DFT results

RPBE run on regular Si-O bond near the interface of HfO2/nitrided SiO2 on Si(001), 1.4 Å into the amorphous SiO2 from interface 2, the first interface of SiO2 with HfO2, total charge 0, reaction: Si-O + H2 → Si-H + H-O (remark: one path at one site in one model; an end point may not be fully relaxed; not checked against measurements) finished: apparent activation energy relative to the separated neutral site and gas-phase H₂ = 2.43 eV, FS energy referenced to the separated reactants, neutral site and gas-phase H₂ = 1.86 eV
r2SCAN meta-GGA run on an O vacancy near the interface of amorphous La2O3 on amorphous SiO2, 0.3 Å into the amorphous SiO2 from interface 1, total charge 0, reaction: the O vacancy + H2 → 2 H on its cations (remark: one path at one site in one model; the H2 is bound to the site; not checked against measurements) finished: apparent activation energy relative to the separated neutral site and gas-phase H₂ = 0.41 eV, FS energy referenced to the separated reactants, neutral site and gas-phase H₂ = -0.52 eV